Computed values

## Sc2RuPd [No. 225]
LAK results
electronic density of states near the Fermi level (within about 0.2 eV): 0.328 states/eV per atom
average band velocity magnitude at EF: 4.966 10⁵ m/s

## Ca4Se3 [R-3m]
rMS-RPBEl results
electronic density of states near the Fermi level (within about 0.2 eV): 0.106 states/eV per atom

## Heusler Ni2CuSn, +3% uniaxial deformation along [110]
SOGGA11 results
electronic density of states near the Fermi level (within about 0.2 eV): 0.654 states/eV per atom
average band velocity magnitude at EF: 5.149 10⁵ m/s
strain energy: 0.640 meV/atom
longitudinal stress in uniaxial tension (+) or compression (−): 0.619 GPa

## Zr3Rh2PdAlIn2 [No. 38], -2% (001) biaxial strain
HSE06 hybrid DFT results
electronic density of states near the Fermi level (within about 0.2 eV): 0.297 states/eV per atom
⟨σ∥⟩ (tension positive): -4.114 GPa

## Ta3Nb7 [No. 12], +1% (010) biaxial strain
r2SCAN meta-GGA results
electronic density of states near the Fermi level (within about 0.2 eV): 1.374 states/eV per atom
strain energy: 2.282 meV/atom
⟨σ∥⟩ (tension positive): 1.855 GPa

## YAu4Ga [Cmmm], on the lattice of YCu4Ga
HSE06 hybrid DFT results
electronic density of states near the Fermi level (within about 0.2 eV): 0.324 states/eV per atom

## Sc2RuNi [No. 225]
DFT-LDA results
electronic density of states near the Fermi level (within about 0.2 eV): 0.453 states/eV per atom
average band velocity magnitude at EF: 4.223 10⁵ m/s

## Ag5Pd3Al [No. 44], +2.4% (010) biaxial strain
r2SCAN meta-GGA results
electronic density of states near the Fermi level (within about 0.2 eV): 0.292 states/eV per atom
strain energy: 9.681 meV/atom
⟨σ∥⟩ (tension positive): 3.962 GPa

## VCu [No. 123], lattice parameters set to VPt values
HSE06 hybrid DFT results
electronic density of states near the Fermi level (within about 0.2 eV): 0.634 states/eV per atom
average band velocity magnitude at EF: 5.551 10⁵ m/s

## WNi5Al4 [P4/mmm], +1.5% biaxial strain in the (001) plane
v2-sregTM results
electronic density of states near the Fermi level (within about 0.2 eV): 0.611 states/eV per atom

## MnFe3Co3 [No. 42], +2.4% uniaxial deformation along [010]
HSE06 hybrid DFT results
electronic density of states near the Fermi level (within about 0.2 eV): 0.299 states/eV per atom
spin polarisation near the Fermi level: -22.08 %
highest spin moment of any atom: 3.805 μ_B

## LaErCu2Si2 [P-3m1]
HSE06 hybrid DFT results
electronic density of states near the Fermi level (within about 0.2 eV): 0.221 states/eV per atom
spin polarisation near the Fermi level: 9.93 %
highest spin moment of any atom: 3.027 μ_B